According to DFT (PBE), IrAuAg2 (Pmm2) (remark: doubtful) has a ⟨vF⟩ of 4.047 10⁵ m/s.

At the DFT (PBE) level, PbCdNa2 (F-43m) (remark: doubtful) shows a ⟨vF⟩ of 7.351 10⁵ m/s.